First-principles data

r²SCAN run on tetragonal Hf₂SiAsTe₂ (P4̄m2) finished: phonon-limited resistivity at 300 K = 16.6 μΩ cm